GGA-PBE gives CdZn3O4 in Pm (+3% biaxial strain in the (001) plane, other dimensions held) a mean distance to the closest neighbouring atom of 2.060 Å, a shortest Cd–X distance (X in the first shell) of 2.216 Å and a maximum first-shell Cd–neighbour separation r_max of 2.275 Å.
GGA-PBEsol predicts that InGaAlSb3 in Imm2, no. 44 (+2% biaxial strain in the (100) plane, other dimensions held) has a mean distance to the closest neighbouring atom of 2.724 Å, a shortest Al–X distance (X in the first shell) of 2.707 Å and a maximum first-shell Al–neighbour separation r_max of 2.715 Å.
GGA-PBE gives tantalum digermanide in I4/mmm, no. 139 (on the lattice of WGe2) a mean distance to the closest neighbouring atom of 2.731 Å and a mean Ta-site bond distance (CN = 10) of 2.740 Å.
r²SCAN predicts that barium silicofluoride in P2/m, no. 10 (on the lattice of BaTiF6) has a mean distance to the closest neighbouring atom of 1.998 Å and a mean Si-site bond distance (CN = 8) of 2.029 Å.